{"formula": "Mg9Zn8Mn8O25", "sg": "I4/mmm", "xc": "DFT-r2SCAN", "crystal density [g/cm^3]": 5.28, "energy above the convex hull of competing phases [meV/atom]": 61, "cohesive energy of the solid [eV per atom]": 4.63}
{"formula": "Ta2B", "sg": "I4/mcm", "experiment": "density 15.18 g/cm³ (C16, X-ray density)", "xc": "DFT-r2SCAN", "crystal density [g/cm^3]": 15.20, "energy above the convex hull of competing phases [meV/atom]": 33, "cohesive energy of the solid [eV per atom]": 7.95, "Fermi-level density of states [per eV per atom]": 0.44}